Calculated properties

Compound, System, Method, Remark, Result
oxidative attack of HO2⁻ on the Si–Si bond of the SiHF2–SiH3 cluster model of Si in water, "stepwise oxidation mechanism, 3 additional explicit waters, etchant concentration 1 mol/L", r2SCAN-D4/SMD//B3LYP-D4, "this method missed its lab check; no saddle was found, so a constrained structure stands in for it; in ωB97M-V/SMD it lies below a neighboring minimum, so is no barrier from that side", "G_rel of the 1st TS (forming Si–O bond, 25 °C, zero at separated reactants) 15.0 kJ mol⁻¹"
the aqueous oxidation of the Si-H bond of Si(OSiH3)3-H (a cluster model of silicon's native oxide) by peracetic acid, "3 further explicit waters, etchant at 1 mol/L, multistep oxidation", ωB97M-V/C-PCM//B3LYP-D4, "this method missed its lab check; in ωB97M-V/SMD it lies below a neighboring minimum, so is no barrier from that side", "relative Gibbs energy of TS1 (Si-O bond forming and H transfer, 25 °C, separated reactants taken as zero) 82.7 kJ mol⁻¹"
"InCl2(H2O)-NH2 + H2O2 reaction in water (In–N bond oxidation, cluster model of InN)", "stepwise oxidation mechanism, 3 additional explicit waters, etchant concentration 1 mol/L", ωB97M-V/SMD//B3LYP-D4, "this method missed its lab check; no saddle was found, so a constrained structure stands in for it; includes the metal's uptake of water; the metal may hold too few waters", "G_rel of the 1st TS (forming In–O bond, 25 °C, zero at separated reactants) 47.0 kJ mol⁻¹"
rupture of the Ge–H bond of the Ge model cluster Ge(GeH3)(OH)2–H by HF(aq), "associative pathway, 3 additional explicit waters, etchant concentration 1 mol/L", r2SCAN-D4/SMD//B3LYP-D4, "this method missed its lab check; in ωB97M-V/SMD it lies below a neighboring minimum, so is no barrier from that side", "ΔG‡(TS1) relative to separated reactants (Ge–F formation + 2 H transfers, 25 °C) 44.5 kJ mol⁻¹"
HF2⁻-induced splitting of the Ge–N bond in the oxidized germanium nitride surface model Ge(OH)3-NHGe(OH)3 under aqueous conditions, "associative pathway, 3 additional explicit waters, etchant concentration 1 mol/L", ωB97M-V/SMD//B3LYP-D4, "this method missed its lab check; in ωB97M-V/SMD it lies below a neighboring minimum, so is no barrier from that side", "G_rel of the 1st TS (forming Ge–F bond, 25 °C, zero at separated reactants) 17.5 kJ mol⁻¹"
aqueous cleavage of the Si-Si bond of SiF-Si under the dimer of a nine-atom cage cut from Si(100) and capped with H (a cluster model of silicon) by water, "direct mechanism in pure water, no adduct, 3 extra explicit H2O", LC-ωPBE-D3(BJ)/SMD//B3LYP-D4, this method missed its lab check; a structure keeps a stray imaginary mode; the vibrations don't confirm a saddle, "Gibbs energy of the first transition state relative to the separated reactants (Si-O forms, Si-Si breaks and 2 H transfers, 25 °C) 111.3 kJ/mol"
aqueous cleavage of the Si-Si bond of SiH-Si across the dimer of a nine-atom cage cut from Si(100) and capped with H (a cluster model of silicon) by HF, "3 more waters included explicitly, 1 mol dm⁻³ etchant, proceeds directly with no adduct", PBE0-D3(BJ)/SMD//B3LYP-D4, "this method missed its lab check; no saddle was found, so a constrained structure stands in for it", "Gibbs energy of the first transition state relative to the separated reactants (Si-F forms, Si-Si breaks and 2 H transfers, 25 °C) 102.2 kJ/mol"
cleavage of the In–As bond by HF in water for the In(OH)2(H2O)-AsH2 cluster model of InAs, "with 3 extra explicit water molecules and 1 M etchant, route where the new group first attaches to the metal", PBE0-D3(BJ)/SMD//B3LYP-D4, "this method missed its lab check; no saddle was found, so a constrained structure stands in for it; includes the metal's uptake of water; the metal may hold too few waters", "G_rel of the 1st TS (forming In–F bond, 25 °C, zero at separated reactants) 10.8 kJ mol⁻¹"
the aqueous cleavage of the Si-O bond of SiF3-OSi(OSiH3)3 (a cluster model of SiO2) by OH⁻, "3 further explicit waters, etchant at 1 mol/L, associative path", ωB97M-V/C-PCM//B3LYP-D4, "this method missed its lab check; no saddle was found, so a constrained structure stands in for it", "relative Gibbs energy of TS1 (Si-O bond forming and H transfer, 25 °C, separated reactants taken as zero) 41.0 kJ mol⁻¹"
Si-F bond cleavage in Si(SiH3)3-F (cluster model of halogen-etched Si) by aqueous OH⁻, "no further explicit waters, etchant at 1 mol/L, associative path", ωB97M-V/C-PCM//B3LYP-D4, "this method missed its lab check; no saddle was found, so a constrained structure stands in for it; with so few waters the separated reactants lie too high, so the etchant seems too reactive", "G_rel of the 1st TS (forming Si–O bond, 25 °C, zero at separated reactants) 20.9 kJ mol⁻¹"
the aqueous cleavage of the B-O bond of B(OH)2-OSi(OH)3 (a cluster model of borosilicate glass) by H2O2 (keeping its O-O bond), "3 further explicit waters, etchant at 1 mol/L, associative path", PBE0-D3(BJ)/SMD//B3LYP-D4, "this method missed its lab check; in ωB97M-V/SMD it lies below a neighboring minimum, so is no barrier from that side", "relative Gibbs energy of TS1 (B-O bond forming and H transfer, 25 °C, separated reactants taken as zero) 40.6 kJ mol⁻¹"
breaking of the silicon-silicon bond in Si(SiH3)F2-SiH3 (a molecular model of silicon) by the F⁻ ion in water, "associative pathway, 3 additional explicit waters, etchant concentration 1 mol/L", LC-ωPBE-D3(BJ)/SMD//B3LYP-D4, "this method missed its lab check; no saddle was found, so a constrained structure stands in for it; in ωB97M-V/SMD it lies below a neighboring minimum, so is no barrier from that side", "G_rel of the 1st TS (forming Si–F bond, 25 °C, zero at separated reactants) 30.1 kJ mol⁻¹"